formula  space group  system  method  electronic DOS in a window of about ±0.2 eV centered on the Fermi energy [states/eV per atom]  avg. Fermi velocity vF [10⁵ m/s]
MoSi₂Zr  R3̄m  on the lattice of ZrTaSi2  DFT (PBE)  0.637  3.313